Computed values

Task: estimate the DFT (r2SCAN) result for As substituting for Si in Ta2Si [Ibam] (under -1% of biaxial strain in the (100) plane, 1 in 8).
Answer: density of states within about 0.4 eV of the Fermi level 0.532 states/eV per atom